According to DFT (r2SCAN), a Ga atom (with a share of the trapped electrons; neighbours O at 1.85, 1.96 and 2.06 Å; nearest metal Zn at 2.41 Å; 1.71 Å from the defect) at an O vacancy (charge 0; the missing O was bonded to 2 Ga and 1 Zn; nearest metals Ga at 1.7 Å, Ga at 1.8 Å, Zn at 1.9 Å, Zn at 2.9 Å and Zn at 3.6 Å) in a-InGaZnO4 at a low density of 5.24 g/cm³ (remark: such values missed their lab check; a learned potential made the glass) has a ⁷¹Ga C_Q of -33.3 MHz and a ηQ of 0.58.